{"formula": "anatase (TiO2)", "case": "Si at the Ti position", "xc": "HSE06", "remark": "this charge state isn't settled", "shortest Si–O bond length, q = +4 [Å]": 1.62, "displacement of Si from the lattice site in charge state +4 [Å]": 0.58, "shortest Si–O bond length, q = +3 [Å]": 1.64, "displacement of Si from the lattice site in charge state +3 [Å]": 0.57, "shortest Si–O bond length, q = +2 [Å]": 1.65, "displacement of Si from the lattice site in charge state +2 [Å]": 0.45}